Calculated properties

r2SCAN run on Mg→Al substitution (Mg in place of Al) at the Σ3 (112)[1-10] symmetric tilt GB in CsCl-structure IrAl, segregation site: most open Al, boundary area per solute atom = 0.88 nm² (remark: not checked against measurements) finished: bulk-to-segregation-site energy difference for the solute, substitutional in bulk IrAl as reference (negative = exothermic segregation) = 0.08 eV